| formula | case | functional | remark | dissociation energy (T = 0 K) [eV] |
|---|---|---|---|---|
| I⁻ formation from gas-phase CCl2BrI⁻ by neutral loss of CCl2Br | - | ωB97M-V//ωB97X-D3(BJ) | not checked against measurements | 0.40 |
| anion dissociation (CF3COF⁻ → CF3CO⁻ + F, gas phase) | parent molecule: trifluoroacetyl fluoride | ωB97M-V//ωB97X-D3(BJ) | not checked against measurements | 4.01 |
| the gas-phase dissociation MoO2(NMe2)⁻ → MoO(NMe2) + O⁻ | - | ωB97M-V//ωB97X-D3(BJ) | not checked against measurements | 6.66 |
| gas-phase dissociation ReO3(OMe)⁺ → ReO2(OMe)⁺ + O | - | ωB97M-V//ωB97X-D3(BJ) | not checked against measurements | 3.58 |
| gas-phase dissociation HfEtCl3⁺ → HfEtCl2 + Cl⁺ | - | ωB97M-V//ωB97X-D3(BJ) | not checked against measurements | 9.35 |
| the gas-phase dissociation i-C4H10⁺ → iBu⁺ (rearranged) + H | parent molecule: isobutane | ωB97M-V//ωB97X-D3(BJ) | not checked against measurements | 0.43 |
| gas-phase reaction Sn(CF3)⁻ → Sn + CF3⁻ | - | ωB97M-V//ωB97X-D3(BJ) | not checked against measurements; an atom's spin-orbit lowering may be too small | 2.16 |
| the gas-phase dissociation SeH(NH2)⁻ (in loosely held pieces) → Se(NH2)⁻ + H | - | ωB97M-V//ωB97X-D3(BJ) | not checked against measurements | 1.59 |
| the gas-phase dissociation Rh(acac)(CO)⁻ → Rh(CO)⁻ + acac | acac: acetylacetonato | ωB97M-V//ωB97X-D3(BJ) | not checked against measurements | 3.90 |
| gas-phase dissociation MoCpF2⁻ → MoCpF⁻ + F | - | ωB97M-V//ωB97X-D3(BJ) | not checked against measurements | 5.61 |
| gas-phase dissociation S(OH)(OEt)⁺ → S(OH) + OEt⁺ (rearranged) | - | ωB97M-V//ωB97X-D3(BJ) | not checked against measurements | 0.75 |
| the gas-phase dissociation RuO(OH)2⁺ → RuO(OH) + OH⁺ | - | ωB97M-V//ωB97X-D3(BJ) | not checked against measurements; a ground state's spin is unsure | 6.94 |
| gas-phase dissociation c-Si6H12⁺ → H11Si6⁺ (SMILES [SiH]1[SiH2][SiH2][SiH2][SiH2][SiH2]1) + H | parent molecule: cyclohexasilane | ωB97M-V//ωB97X-D3(BJ) | not checked against measurements | 1.30 |
| anion dissociation (RhI4⁻ → RhI3⁻ + I, gas phase) | - | ωB97M-V//ωB97X-D3(BJ) | not checked against measurements; unsure, as CCSD(T) disagrees; a ground state's spin is unsure | 1.44 |
| gas-phase fragmentation of the rearranged CF2I2⁺ cation to CF2I⁺ and atomic iodine | - | ωB97M-V//ωB97X-D3(BJ) | not checked against measurements | 0.45 |
| gas-phase dissociation TiCl2(NMe2)⁻ → TiCl2 + NMe2⁻ | - | ωB97M-V//ωB97X-D3(BJ) | not checked against measurements | 4.13 |
| the gas-phase dissociation AsEt3⁺ → AsEt2 + C2H5⁺ | - | ωB97M-V//ωB97X-D3(BJ) | not checked against measurements | 2.98 |
| the gas-phase dissociation Me2O⁺ → OCH3⁺ (rearranged) + CH3 | parent molecule: dimethyl ether | ωB97M-V//ωB97X-D3(BJ) | not checked against measurements | 0.93 |
| gas-phase dissociation BHEt2⁺ → BEt2 + H⁺ | - | ωB97M-V//ωB97X-D3(BJ) | not checked against measurements | 8.34 |
| reaction PtBr(CO)⁺(g) → Pt(CO)⁺(g) + Br(g) | - | ωB97M-V//ωB97X-D3(BJ) | not checked against measurements | 1.94 |
| gas-phase dissociation SiMeF⁻ → SiMe + F⁻ | - | ωB97M-V//ωB97X-D3(BJ) | not checked against measurements | 3.32 |
| gas-phase dissociation RuCp(SiH3)(CO)⁺ → RuCp(SiH3)⁺ (rearranged) + CO | - | ωB97M-V//ωB97X-D3(BJ) | not checked against measurements | 1.88 |
| the gas-phase dissociation LuCl2⁻ → LuCl⁻ + Cl | - | ωB97M-V//ωB97X-D3(BJ) | not checked against measurements | 5.98 |
| gas-phase dissociation BCl3(OMe2)⁻ (in loosely held pieces) → BCl2(OMe2) + Cl⁻ | - | ωB97M-V//ωB97X-D3(BJ) | not checked against measurements | 3.19 |
| gas-phase dissociation InMe2(NMe2)⁺ → InMe(NMe2) + CH3⁺ | - | ωB97M-V//ωB97X-D3(BJ) | not checked against measurements | 5.57 |
| gas-phase dissociation FeCpCl⁻ → FeCp + Cl⁻ | - | ωB97M-V//ωB97X-D3(BJ) | not checked against measurements; a ground state's spin is unsure | 2.59 |
| gas-phase dissociation ZnCl2(NHMe2)⁻ → ZnCl2⁻ + HNMe2 | - | ωB97M-V//ωB97X-D3(BJ) | not checked against measurements | 0.38 |
| gas-phase dissociation SeMe(SMe)⁺ → Se(SMe) + CH3⁺ | - | ωB97M-V//ωB97X-D3(BJ) | not checked against measurements | 4.17 |
| gas-phase dissociation ZnEt2(thf)⁺ → ZnEt(thf) + C2H5⁺ | thf: tetrahydrofuran | ωB97M-V//ωB97X-D3(BJ) | not checked against measurements | 3.76 |
| gas-phase dissociation GaMe(NMe2)2⁺ → Ga(NMe2)2 + CH3⁺ | - | ωB97M-V//ωB97X-D3(BJ) | not checked against measurements | 5.76 |
| gas-phase dissociation TaEtCl3⁻ → TaEtCl2 + Cl⁻ | - | ωB97M-V//ωB97X-D3(BJ) | not checked against measurements; a ground state's spin is unsure | 2.55 |
| gas-phase dissociation Hf(OiPr)3⁺ → Hf(OiPr)2 + OiPr⁺ (rearranged) | - | ωB97M-V//ωB97X-D3(BJ) | not checked against measurements | 4.73 |